formula & symmetry & case & theory & remark & highest-frequency Γ mode without LO–TO splitting [1/cm] \\
\hline
Hf1 Pt6 Y1 & P4/mmm & - & DFT (PBEsol) & without LO-TO splitting & 205 \\
NpAl3 & Pm-3m & +4.5% uniaxial strain along [110] & hybrid DFT (HSE06) & not the ground state; doubtful; without LO-TO splitting & 263 \\
ScSnO & P4/nmm & - & MACE-MPA-0 (machine-learned potential) & without LO-TO splitting & 463 \\
Ga5Sn3 & P4/mmm & - & DFT (PBEsol) & without LO-TO splitting & 134 \\
Cs3 Cu1 Ge4 & Pmmn & - & DFT (PBEsol) & without LO-TO splitting & 271 \\
Ag4 Ba2 Bi4 Ca1 Sr1 & C2/m & - & DFT (PBEsol) & without LO-TO splitting & 157 \\
P4SO6 & P21/c & at 2 GPa & HSE06+D3(BJ) & without LO-TO splitting & 1018 \\
Pb3 Pt2 Se3 Te2 & R-3m & - & PET-OMat-S (machine-learned potential) & without LO-TO splitting & 161 \\
silver tetrathiophosphate & P-43m & - & PET-OMAD-S (machine-learned potential) & without LO-TO splitting & 471 \\
C4H10Se & P21 & external pressure of 4 GPa & PET-OMAD-S+D3(BJ) (machine-learned potential) & without LO-TO splitting & 3083 \\
Li5 Ni1 Ti2 & I4/mmm & - & MACE-MPA-0 (machine-learned potential) & without LO-TO splitting & 395 \\
Cr1 Mo4 Nb1 & Cmmm & - & hybrid DFT (HSE06) & without LO-TO splitting & 298 \\